{"compound": "L10 NiCu", "space_group": "P4/mmm", "system": "(110) face, 6.9 Å film", "method": "DFT-LDA", "work function [eV]": 5.23}
{"compound": "YScO₃", "space_group": "P2₁/m", "system": "(010) face, 7.5 Å film", "method": "r²SCAN", "surface energy [J/m²]": 1.28}
{"compound": "TaNbW2Si8", "space_group": "P-1", "method": "LAK", "density of states within about 0.4 eV of the Fermi level [states/eV per atom]": 0.225}
{"compound": "CdZnCl₄", "space_group": "C2/m", "system": "isolated sheet, 1 layer", "method": "PBE+D3(BJ)", "energy of formation [eV per atom]": -1.12}
{"compound": "CsAlH₄", "space_group": "Pnma", "method": "r²SCAN", "remark": "doubtful: it includes the strain energy of another functional's geometry", "energy of formation [eV per atom]": -0.30, "observed": "CsAlH4 (phase not stated): formation enthalpy = -165 kJ/mol (298 K)"}
{"compound": "MoNi", "system": "(001) film, about 11 Å thick ({001} on the underlying tetragonal axes), with Nb for the outermost Mo", "method": "r²SCAN", "net moment [μB per atom]": 0.21}
{"compound": "HfTiGe₂Te₈", "space_group": "Cm", "system": "isolated sheet, 1 layer", "method": "optB88-vdW", "ionization potential [eV]": 4.88}
{"compound": "Ga₂AsN", "space_group": "P-4m2", "method": "rSCAN", "remark": "doubtful: it includes the strain energy of another functional's geometry", "energy of mixing from GaN and GaAs in the F-43m structure [meV/atom]": 347.4}
{"compound": "perovskite KMgF₃", "space_group": "Pm-3m", "method": "r2SCAN0", "theoretical band gap [eV]": 11.01}
{"compound": "Ir₄SiGe₃", "space_group": "R3", "system": "Sb_Si center, 1 in 4", "method": "r²SCAN", "substitution energy [eV]": 1.62}
{"compound": "Hf2Zr2Si4Se3S", "space_group": "Cm", "system": "As substituting for Si, 1 in 16", "method": "GGA-PBEsol", "theoretical widest gap near the Fermi level [eV]": 0.202, "theoretical gap between filled and empty levels [eV]": 0.000}
{"compound": "ScTaC₂", "space_group": "R-3m", "system": "(11-20) face, 7.9 Å film", "method": "GGA-PBE", "remark": "doubtful: it includes the strain energy of another functional's geometry", "surface energy [J/m²]": 3.21}
{"compound": "face-centered cubic Co", "system": "(001) face, 14.1 Å film", "method": "WC", "density of states within about 0.2 eV of the Fermi level [states/eV per atom]": 1.197, "spin polarisation near the Fermi level [%]": -74.50, "largest spin moment on one atom [μB]": 1.867}
{"compound": "HfTiGe₂", "space_group": "Amm2", "system": "(010) face, 5.7 Å film", "method": "GGA-PBEsol", "density of states within about 0.2 eV of the Fermi level [states/eV per atom]": 0.855}
{"compound": "AgAl", "space_group": "R-3m", "method": "GGA-PBEsol", "volume [Å³ per atom]": 16.2}
{"compound": "SnGeC₂", "system": "isolated sheet", "method": "SevenNet-0 (machine-learned potential)", "mean in-plane Young's modulus of the sheet [N/m]": 80.78}